Simulation summary

| Crystal | Space group | Case | Method | Result |
|---|---|---|---|---|
| GeS₂ | No. 122 | in the unit cell of SiS₂ | LDA | mean distance to the closest neighbouring atom 2.205 Å; mean bond length between the Ge site and its 4 nearest neighbours 2.205 Å |
| C₂SiN₄ | No. 9 | under +2.25% shear between [010] and [001] | GGA-PBE | mean distance to the closest neighbouring atom 1.451 Å; distance from nitrogen to the closest atom in its first coordination shell 1.301 Å; maximum first-shell N–neighbour separation r_max 1.585 Å |
| NiCoGe₂ | No. 31 | under +4.5% shear between [001] and [010] | r²SCAN | mean distance to the closest neighbouring atom 2.315 Å; distance from cobalt to the closest atom in its first coordination shell 2.293 Å; maximum first-shell Co–neighbour separation r_max 2.907 Å |
| Re2S3Se | - | sheet, on the lattice of W2S3Se | GGA-PBE | mean distance to the closest neighbouring atom 2.424 Å; out-of-plane distance between the outermost atoms 3.399 Å; mean bond length between the Re site and its 6 nearest neighbours 2.459 Å |